According to HISS, MnGa4 in Im-3m, no. 229 has a volume of 18.3 Å³/atom.

At the HSE06+D3 level, Sr2CdI6 in P-31m (at 1.5 GPa) shows a lattice constant a of 7.810 Å, a lattice constant c of 6.763 Å, a density of 4.876 g/cm³, a mean distance to the nearest neighbour of 3.059 Å, a shortest distance from Cd to its first shell of neighbours of 3.011 Å and a longest distance from Cd to its first shell of neighbours of 3.011 Å.

According to rVV10, ZrSe2Cl2 in C2/m has a computed band gap of 0.62 eV.

At the MS-B86bl level, BaCuAlSi2 in I-4m2, no. 119 shows an energy of formation of -0.26 eV/atom.